Computed values

Within rMS-RPBEl, GeH3F (space group P2_1/c, #14) is found to have an electron effective mass of 0.63 m_e.
Within DFT (PBEsol), HgBH5 (space group C2/c, #15) is found to have a hole effective mass (harmonic mean over directions) of 0.642 m_e.